[SevenNet-0 (machine-learned potential)] copper germanide (Cu5Ge) in R32 (remark: without LO-TO splitting): highest zone-center phonon = 223 cm-1
[PBEsol] Heusler HfPd2Sn in Fm-3m (remark: without LO-TO splitting): highest zone-center phonon = 147 cm-1
[WC] Nb3VAu3 in P-6m2 (remark: not the ground state): density of states within about 0.4 eV of the Fermi level = 1.052 states/eV per atom, spin polarisation near the Fermi level = 6.56 %, largest spin moment on one atom = 1.753 μB
[PBEsol] chalcopyrite ZnSiAs2: highest zone-centre vibration of the computed cell = 389.5 cm⁻¹
[PBEsol] radium strontium palladium oxide (RaSrPd2O6) in P3m1 (remark: without LO-TO splitting): highest zone-center phonon = 612 cm-1
[BEEF-vdW] ScPtAg intermetallic in I4mm: volume = 18.5 Å³/atom
[r2SCAN] Hf2Nb2NiPd intermetallic in P4mm: density = 11.25 g/cm³, mean distance to the nearest neighbour = 2.717 Å, mean distance from Pd to its 14 nearest neighbours = 2.983 Å, mean distance from Ni to its 14 nearest neighbours = 2.962 Å
[PBEsol] barium gallium aluminum silicide (Ba4Ga4Al3Si) in I-42m: bulk modulus = 28 GPa
[r2SCAN] RhPt intermetallic in P4/nmm: bulk modulus = 276 GPa
[optPBE-vdW] TaVSn intermetallic in Imma, constrained to the TaVAl lattice: density of states within about 0.2 eV of the Fermi level = 0.758 states/eV per atom
[r2SCAN] C14 ZrAl2 in P6_3/mmc (remark: doubtful): resistivity from phonons at 300 K (in the basal plane) = 36.81 μΩ cm, resistivity from phonons at 300 K (along c) = 27.75 μΩ cm, electron-phonon coupling constant λ = 0.124, electrons' mean free path at 300 K = 13.17 nm
[HSE06] tantalum bismuth oxide (TaBiO5) in P4/n: calculated band gap = 2.10 eV